## adsorbate-free Ru (0001) facet, O atom (bonded to C and Si) of intact adsorbed Si(nPr)(OMe)3, coverage 0.63 per nm²
r2SCAN+rVV10 results
bond length d(O-C): 1.43 angstrom
bond length d(O-Si): 1.63 angstrom
height z (z = 0 at the top heavy atom of the adsorbate-free surface): 4.6 angstrom

## clean monoclinic HfO2(001) surface, O atom (bonded to C, and to Hf of the surface) of intact adsorbed CO2, coverage 0.95 per nm²
r2SCAN+rVV10 results
remark: the surface is metastable, as it has a lower form
bond length d(O-C): 1.25 angstrom
O–Hf(surf) bond length: 2.29 angstrom
height z (z = 0 at the top heavy atom of the adsorbate-free surface): 0.8 angstrom

## amorphous Si3N4 with areal densities of 4.3 × 10¹⁴ NH2/cm² and 4.3 × 10¹⁴ NH/cm², O atom (in C11H20O2; bonded to C, and to Si of the surface; accepting an H bond from O) of reacted 2,2,6,6-tetramethyl-3,5-heptanedione (enol) (inserted into a surface Si-N bond), coverage 0.43 per nm²
r2SCAN+rVV10 results
remark: one small patch, and a learned potential made the glass; the surface is metastable, as it has a lower form; other products may be lower
bond length d(O-C): 1.45 angstrom
O–Si(surf) bond length: 1.66 angstrom
acceptor···H separation in the H bond accepted from O–H: 1.71 angstrom
height z (z = 0 at the top heavy atom of the adsorbate-free surface): -0.2 angstrom

## bare W(110), O atom (in C11H10Co2O5; bonded to C, and to 2 W of the surface) of the adsorbed product of the step CCTBA → CO* + C11H10Co2O5* (CCTBA dissociates at its Co-C bond), coverage 0.88 per nm²
r2SCAN+rVV10 results
remark: the product may have lower forms
bond length d(O-C): 1.36 angstrom
shortest adsorbate–surface O–W distance: 2.14 angstrom
O-W bond length to surface (max): 2.27 angstrom
height z (z = 0 at the top heavy atom of the adsorbate-free surface): 1.8 angstrom

## α-cristobalite SiO2 (101) with silanol number α_OH = 4.9 nm⁻² (single silanols), O atom (in C5CrO5; bonded to C; accepting an H bond from O; one of 4 alike) of the adsorbed product of the step Cr(CO)6 → Cr(CO)5* + CO, coverage 0.61 per nm²
r2SCAN+rVV10 results
remark: the product may have lower forms
bond length d(O-C): 1.15 angstrom
acceptor···H separation in the H bond accepted from O–H: 1.94 angstrom
height z (z = 0 at the top heavy atom of the adsorbate-free surface): 1.5 angstrom

## amorphous Si2N2O surface bearing 1.7 NH2, 3.4 OH and 3.4 NH nm⁻², O atom (bonded to C, and to Si of the surface; accepting an H bond from O) of intact adsorbed acetone, coverage 0.85 per nm²
r2SCAN+rVV10 results
remark: one small patch, and a learned potential made the glass; the surface is metastable, as it has a lower form
bond length d(O-C): 1.43 angstrom
O–Si(surf) bond length: 1.70 angstrom
acceptor···H separation in the H bond accepted from O–H: 1.89 angstrom
height z (z = 0 at the top heavy atom of the adsorbate-free surface): -0.4 angstrom